Computed values

S impurity at the Σ5 (210)[001] symmetric tilt grain boundary in face-centered cubic Ir, one segregated atom for every 0.83 nm² of boundary
functional: DFT-r2SCAN
remark: this method missed its lab check
segregation energy from a substitutional site in bulk Ir (negative if bound) (most stable site): -2.00 eV

F at the Ir/TaN coincidence phase boundary, (111) plane of Ir against the Ta-terminated (0001) plane of WC-type TaN, one solute atom per 1.02 nm², with TaN strained 2.7% and 2.7% to fit a 16:13 surface-cell match at 13.9° rotation
functional: DFT-r2SCAN
remark: not checked against measurements; an idealized interface, with no sites tried inside the TaN
segregation energy from a substitutional site in bulk Ir (negative if bound) (most stable site): -4.25 eV

Mn at the Ir(111)/TiN(111) coincidence interface with Ti-terminated TiN, one solute atom per 1.02 nm², with TiN strained 0.8% and 0.8% to fit a 16:13 surface-cell match at 13.9° rotation
functional: RPBE
remark: not checked against measurements; an idealized interface, with no sites tried inside the TiN
segregation energy from a substitutional site in bulk Ir (negative if bound) (most stable site): 0.02 eV

Th at the CSL interface of Ir(111) with two graphene layers, substituting on the most open Ir site, one solute atom per 0.83 nm², matched at 13:16 surface cells, rotated by 13.9°, graphene strained by -0.5% and -0.5%
functional: r²SCAN+rVV10
remark: not checked against measurements; an idealized interface, with no sites tried inside the graphene
segregation energy from a substitutional site in bulk Ir (negative if bound): -5.03 eV

Mn at the Ir(111)/β-Si3N4(0001) coincidence interface, one solute atom per 1.60 nm², with Si3N4 strained 3.2% and 3.2% to fit a 25:3 surface-cell match at 30° rotation
functional: RPBE
remark: not checked against measurements; an idealized interface, with no sites tried inside the Si3N4
segregation energy from a substitutional site in bulk Ir (negative if bound) (most stable site): -0.37 eV

fluorine at the coincidence interface joining Ir(111) to bcc Ta(110), solute coverage 1 atom per 0.77 nm², 6:5 coincidence cell, 19.5° rotation, Ta strained 0.8% and -1.3%
functional: DFT-r2SCAN
remark: not checked against measurements; an idealized interface, with no sites tried inside the Ta
segregation energy from a substitutional site in bulk Ir (negative if bound) (most stable site): -3.47 eV

Cl at the coincidence-site interface formed by Ir(111) and wurtzite-type AlN(000-1) with N termination, one solute atom per 0.77 nm², with AlN strained 1% and 1% to fit a 4:3 surface-cell match at 30° rotation
functional: DFT-r2SCAN
remark: not checked against measurements; an idealized interface, with no sites tried inside the AlN
segregation energy from a substitutional site in bulk Ir (negative if bound) (most stable site): -2.88 eV

interfacial Cl at coincident Ir(111)/Ti(0001), solute coverage 1 atom per 1.02 nm², 16:13 coincidence cell, 13.9° rotation, Ti strained 2.7% and 2.7%
functional: DFT-PBEsol
remark: not checked against measurements; an idealized interface, with no sites tried inside the Ti; the interface's composition is only metastable; a lower structure may exist; a lower, rearranged form isn't counted
segregation energy from a substitutional site in bulk Ir (negative if bound) (most stable site): -2.04 eV

Th at the coherent interface of Ir(111) with Ru(0001), substituting for Ir 1.1 Å from the interface plane, one solute atom per 0.77 nm², matched at 1:1 surface cells, rotated by 0°, Ru strained by 0.5% and 0.5%
functional: DFT-r2SCAN
remark: not checked against measurements; an idealized interface, with no sites tried inside the Ru
segregation energy from a substitutional site in bulk Ir (negative if bound): 0.36 eV

F at the Ir(111)/α-quartz SiO2(0001) coincidence interface with O-terminated SiO2, one solute atom per 0.83 nm², with SiO2 strained -0.4% and -0.4% to fit a 13:4 surface-cell match at 13.9° rotation
functional: RPBE
remark: not checked against measurements; an idealized interface, with no sites tried inside the SiO2; the partner has distorted; a lower, rearranged form isn't counted
segregation energy from a substitutional site in bulk Ir (negative if bound) (most stable site): -3.70 eV